DFT results

crystal & symmetry & system & theory & calculated band gap [eV] \\
\hline
LaIrAl2 & R3m & (11-20) surface, 8.7 Å film & r²SCAN & 0.00 \\
CaAg$_2$Sn intermetallic & #59 & (100) face, t$_{film}$ = 12.2 Å & LDA (VWN) & 0.00 \\